Calculated properties

According to transition-state theory on RPBE with r2SCAN+rVV10's prefactor, a single Mo atom adsorbed on the Cu(110) surface at a biaxial tensile strain of 1.5% (remark: not checked against measurements; the adatom is metastable, as it's lower once it enters or rearranges the surface; the prefactor is assumed, and may be tenfold off) has a single-path rate of place exchange between adatom and surface atom at 25 °C of 1.5e+09 s⁻¹, a single-path rate of place exchange between adatom and surface atom at 100 °C of 6.2e+09 s⁻¹, a single-path rate of place exchange between adatom and surface atom at 250 °C of 3e+10 s⁻¹ and a single-path rate of place exchange between adatom and surface atom at 400 °C of 7.2e+10 s⁻¹.
At the transition-state theory on RPBE with PBEsol's prefactor level, a single Al adatom on Mo(100) (remark: the same calculation in r2SCAN+rVV10 missed its lab check on barriers; the prefactor is assumed, and may be tenfold off) shows a single-path rate of place exchange between adatom and surface atom at 25 °C of 7.4e-11 s⁻¹, a single-path rate of place exchange between adatom and surface atom at 100 °C of 3e-06 s⁻¹, a single-path rate of place exchange between adatom and surface atom at 250 °C of 0.54 s⁻¹ and a single-path rate of place exchange between adatom and surface atom at 400 °C of 440 s⁻¹.
At the transition-state theory on RPBE with r2SCAN+rVV10's prefactor level, one adsorbed Ni atom on an W(100) substrate (remark: the same calculation in r2SCAN+rVV10 missed its lab check on barriers; the prefactor is assumed, and may be tenfold off) shows a single-path rate of place exchange between adatom and surface atom at 25 °C of 4.3e-12 s⁻¹, a single-path rate of place exchange between adatom and surface atom at 100 °C of 2.9e-07 s⁻¹, a single-path rate of place exchange between adatom and surface atom at 250 °C of 0.089 s⁻¹ and a single-path rate of place exchange between adatom and surface atom at 400 °C of 99 s⁻¹.